DFT results

Within PW91, the (110) face of orthorhombic ordered Sn0.5Si0.5O2 (C2221, #20) (10.2 Å film) is found to have an ionization potential of 8.36 eV.
A freestanding sheet of rhombohedral BiSbSe2Te (R-3m, #166) (2 layers) was studied in PBEsol+D3, where its ionization potential equals 5.55 eV.